{"compound": "β-gallium sesquioxide", "system": "complex of a N atom occupying an O lattice site and a Ti atom occupying a Ga lattice site, charge 0, at a 3-fold site of O and a 6-fold site of Ga, Cs symmetry, local vibrational mode: the only one, mainly a stretch of Ti-N", "method": "RPBE at r2SCAN's lattice", "remark": "its lab check passed, but had no case like this", "ν_harm [1/cm]": 905}
{"compound": "(101) surface of α-cristobalite SiO2 with 4.9 Q³ silanols/nm²", "system": "band of the symmetric N-H stretch of NH2 bonded to Hf (one mode per cell) at the reacting site after the step O-HfI3* + NH3 → O-HfI2(NH2)* + HI (earlier: HfI4 binds at O-H and loses I as HI), cell area 1.6 nm²", "method": "GGA-PBEsol", "remark": "such values missed their lab check in r2SCAN+rVV10; another conformer than in r2SCAN+rVV10; the product may have lower forms", "ν̃_harm [1/cm]": 3385}
{"compound": "Si0.5Ge0.5(100) with OH at each dimer's Si site and H at its Ge site, arranged on alternate sides of the dimer row", "system": "band of the umbrella of CH3 bonded to N (6 modes per cell) at the reacting site after the step O-H* + Hf(NMe2)4 → O-Hf(NMe2)3* + HNMe2, cell area 1.2 nm²", "method": "rev-vdW-DF2", "remark": "one random arrangement of the alloy; the product may have lower forms", "intensity-weighted mean harmonic frequency [1/cm]": 1410}
{"compound": "hydroxylated monoclinic HfO2(-111), with 2.3 terminal OH and 2.3 bridging OH per nm²", "system": "band of the antisymmetric Mo-O stretch of O bonded to Hf and Mo (2 modes per cell) at the reacting site before the step O-H* + O-MoO2Cl* → (O)2MoO2* + HCl (earlier: MoO2Cl2 binds at O-H and loses Cl as HCl), 1.3 nm² cell", "method": "rev-vdW-DF2", "remark": "such values missed their lab check in r2SCAN+rVV10; other bonds also changed, which the equation doesn't show", "intensity-weighted mean harmonic frequency [1/cm]": 799}